Simulation summary

[rVV10] La1 Se3 Y1 [Fdd2]: reciprocal of the direction-averaged inverse hole effective mass = 0.647 mₑ
[HSE] Ba1 Cd1 O8 S2 [R-3] (remark: doubtful): reciprocal of the direction-averaged inverse hole effective mass = 3.540 mₑ
[r²SCAN] Sr2AgSb [R-3m] (remark: doubtful: the gap is so narrow that the bands may be inverted): reciprocal of the direction-averaged inverse hole effective mass = 0.081 mₑ
[GGA-PBEsol] Ge1 Mg1 S4 Tl2 [I-42m]: reciprocal of the direction-averaged inverse hole effective mass = 0.587 mₑ, shear modulus (VRH average) = 12.93 GPa, E_VRH = 34.41 GPa, single-crystal elastic constant C11 = 53.99 GPa, single-crystal elastic constant C12 = 18.13 GPa
[r²SCAN] Ca1 O2 Zn1 [Cmcm]: reciprocal of the direction-averaged inverse hole effective mass = 1.245 mₑ
[AK13] Be4 Cs1 P3 [P4/mmm]: reciprocal of the direction-averaged inverse hole effective mass = 0.439 mₑ
[GGA-PBEsol] Cs2 I4 Se1 [I4/mmm] (remark: doubtful): reciprocal of the direction-averaged inverse hole effective mass = 4.110 mₑ
[GGA-PBEsol] RbLiMgSe2 [I-4m2]: reciprocal of the direction-averaged inverse hole effective mass = 1.035 mₑ, shear modulus (VRH average) = 13.78 GPa, E_VRH = 34.70 GPa, single-crystal elastic constant C11 = 57.70 GPa, single-crystal elastic constant C12 = 8.71 GPa
[r²SCAN] Br6 In1 Rb1 Sn1 [P312] (remark: doubtful): reciprocal of the direction-averaged inverse hole effective mass = 6.074 mₑ
[HISS] Al1 C2 Ga3 O2 [Fmm2]: reciprocal of the direction-averaged inverse hole effective mass = 0.502 mₑ, shear modulus (VRH average) = 101.2 GPa, E_VRH = 252.9 GPa, maximum zone-centre phonon frequency ω_max of the modelled cell = 823.4 cm⁻¹, energy of mixing ΔE_mix (reference states: Al2CO and Ga2CO, both in space group P-4m2) = -10.52 meV/atom, Poisson's ratio (Voigt–Reuss–Hill average) = 0.249
[r²SCAN] Mg2 O6 Sb1 Y1 [R-3]: reciprocal of the direction-averaged inverse hole effective mass = 2.022 mₑ
[r²SCAN] ScIn3O6 [R3] (remark: doubtful): reciprocal of the direction-averaged inverse hole effective mass = 1.947 mₑ
[GGA-PBEsol] Ge2 Mg3 O8 Zn1 [Cm] (remark: doubtful): reciprocal of the direction-averaged inverse hole effective mass = 2.141 mₑ
[BEEF-vdW] Ba1 Cu2 Te2 [P-3m1]: reciprocal of the direction-averaged inverse hole effective mass = 0.215 mₑ
[GGA-PBEsol] Al1 In1 P1 Sb1 [Cm]: reciprocal of the direction-averaged inverse hole effective mass = 0.140 mₑ, shear modulus (VRH average) = 30.15 GPa, E_VRH = 77.48 GPa, maximum zone-centre phonon frequency ω_max of the modelled cell = 417.7 cm⁻¹, energy of mixing ΔE_mix (reference states: Al2PSb and In2PSb, both in space group Cm) = -6.003 meV/atom, Poisson's ratio (Voigt–Reuss–Hill average) = 0.285
[optPBE-vdW] Br1 Ga2 I1 Te2 [Cm]: reciprocal of the direction-averaged inverse hole effective mass = 0.407 mₑ, shear modulus (VRH average) = 6.84 GPa, E_VRH = 17.37 GPa, Poisson's ratio (Voigt–Reuss–Hill average) = 0.269